When a zinc-vacancy complex (V_Si–Zn_Si) in Si-I (charge -1, spin 1/2, about Cs symmetry, nucleus: Si with 3 Si at 2.36 to 2.39 Å and 1 Zn at 2.78 Å, with the most spin) is calculated with HSE06 hybrid DFT (remark: the isotropic part lacks core polarization), the isotropic ²⁹Si hyperfine coupling a is -265 MHz and the axial ²⁹Si hyperfine coupling b (A∥ = a + 2b) is -22.6 MHz.
We ran HSE06 hybrid DFT on an oxygen divacancy (V_O–V_O) in HfSiO4 [I41/amd, no. 141] (charge -3, spin 1/2, about C1 symmetry, nucleus: Si with 3 O at 1.71 to 1.75 Å, 2.66 Å from the atom with the most spin) (remark: the isotropic part lacks core polarization) and found that its isotropic ²⁹Si hyperfine coupling a is 49.1 MHz and its axial ²⁹Si hyperfine coupling b (A∥ = a + 2b) is -9.48 MHz.
We ran HSE06 hybrid DFT on a tantalum substitutional on silicon (Ta_Si) in beta-Si3N4 [P63/m, no. 176] (charge 0, spin 1/2, about Cs symmetry, nucleus: Si with 4 N at 1.69 to 1.74 Å, 3.04 Å from the atom with the most spin, mean of 2 alike) (remark: the isotropic part lacks core polarization) and found that its isotropic ²⁹Si hyperfine coupling a is -46.1 MHz and its axial ²⁹Si hyperfine coupling b (A∥ = a + 2b) is -2.80 MHz.
We ran DD-PBE0 on HSE06 geometries on a pair made of an oxygen substitutional on carbon and an arsenic substitutional on silicon (O_C–As_Si) in 4H-SiC (4H polytype, charge +2, spin 1/2, on the hexagonal site of C and the quasi-cubic site of Si, about Cs symmetry, nucleus: Si with 4 C at 1.87 to 1.89 Å, 2.98 Å from the atom with the most spin) (remark: the isotropic part lacks core polarization) and found that its isotropic ²⁹Si hyperfine coupling a is -20.7 MHz and its axial ²⁹Si hyperfine coupling b (A∥ = a + 2b) is -3.21 MHz.